Q: What does r2SCAN give for Ni2C (space group Cmmm, #65)?
A: The volume is 9 Å³/atom.

Task: estimate the r2SCAN result for HfMg2O4 (space group P4122, #91) (no spin).
Answer: volume 12 Å³/atom

Task: estimate the r2SCAN+rVV10 result for NbAgSiS4 (space group P-1, #2).
Answer: volume 21 Å³/atom

Q: What does r2SCAN give for VCdCaO3Te (space group P21, #4)?
A: The volume is 18 Å³/atom.

Task: estimate the r2SCAN result for GaAuSrSe3 (space group P4cc, #103).
Answer: volume 26 Å³/atom

Q: What does r2SCAN give for Pt6VHf (space group Fm-3m, #225)?
A: The volume is 16 Å³/atom.

Task: estimate the r2SCAN+U result for MoIn2O5 (space group P1, #1).
Answer: volume 12 Å³/atom

Task: estimate the r2SCAN+U result for TiGeO2 (space group P-1, #2).
Answer: volume 14 Å³/atom

Task: estimate the r2SCAN result for ZnLaO2 (space group P4mm, #99).
Answer: volume 15 Å³/atom

Task: estimate the r2SCAN+rVV10 result for Zn2RuRe2P3 (space group I4mm, #107).
Answer: volume 14 Å³/atom

Q: What does r2SCAN+U+rVV10 give for IrNiCl5 (space group C2/m, #12)?
A: The volume is 21 Å³/atom.

Task: estimate the r2SCAN result for Cd7CoCr22S40 (space group Cm).
Answer: volume 19 Å³/atom

Task: estimate the r2SCAN result for Ti4Hf3Na4RbTe14 (space group P-3m1, #164).
Answer: volume 29 Å³/atom

Task: estimate the r2SCAN+rVV10 result for Ca2SnS4 (space group I-42m).
Answer: volume 25 Å³/atom

Q: What does r2SCAN give for WNbSrO6 (space group P21/m, #11)?
A: The volume is 13 Å³/atom.

Q: What does r2SCAN give for Ga2Mo4Ti (space group Pmm2, #25)?
A: The volume is 15 Å³/atom.

Q: What does r2SCAN give for SnNiCaN2 (space group P21/m, #11)?
A: The volume is 16 Å³/atom.

Task: estimate the r2SCAN result for Fe2Co2B (space group P21/m).
Answer: volume 10 Å³/atom

Q: What does r2SCAN+rVV10 give for Si2Se3 (space group P-3, #147)?
A: The volume is 29 Å³/atom.

Q: What does r2SCAN+rVV10 give for NiBaTe3 (space group P21/m, #11)?
A: The volume is 31 Å³/atom.

Q: What does r2SCAN+rVV10 give for NbTiAgO5 (space group P-1, #2)?
A: The volume is 13 Å³/atom.

Q: What does r2SCAN+rVV10 give for Mg2(SO4)S (space group Imma)?
A: The volume is 14 Å³/atom.

Q: What does r2SCAN give for SnNb2O7 (space group C2/c)?
A: The volume is 12 Å³/atom.

Q: What does HSE06 give for V3Al2GaO12 (space group C2, #5)?
A: The volume is 17 Å³/atom.

Task: estimate the r2SCAN result for WTi2CoN5 (space group P-1, #2).
Answer: volume 11 Å³/atom

Q: What does r2SCAN give for MgBaPF (space group P4/nmm, #129)?
A: The volume is 22 Å³/atom.

Task: estimate the r2SCAN result for GaCo3 (space group P4/mmm, #123).
Answer: volume 11 Å³/atom

Q: What does r2SCAN give for Al2MgGeO6 (space group R-3, #148)?
A: The volume is 9 Å³/atom.

Q: What does r2SCAN give for Ca2SnPF3 (space group Pmmn)?
A: The volume is 17 Å³/atom.

Q: What does r2SCAN give for LuInF6 (space group Fm-3m)?
A: The volume is 19 Å³/atom.

Task: estimate the r2SCAN+rVV10 result for AlAu6P3 (space group C2, #5) (no spin).
Answer: volume 17 Å³/atom

Task: estimate the r2SCAN result for Sn2InCo (space group Cm, #8).
Answer: volume 21 Å³/atom